DFT results

Within r2SCAN+rVV10, the band of the rock of CH3 bonded to Al (the lower in wavenumber of 2 such; 2 modes per cell) at the reacting site after the step Hf-O-H* + AlMe3 → Hf-O-AlMe2* + CH4 (earlier: HfCl4 binds at O-H and loses Cl as HCl, then H2O replaces the grafted group's Cl with OH, releasing HCl (three times)) on alpha-cristobalite SiO2 (101) surface carrying 4.9 × 10¹⁴ single silanols/cm² (supercell cross-section 1.6 nm²) (remark: the product may have lower forms) is found to have a share of the assigned vibration in the band of 55 %.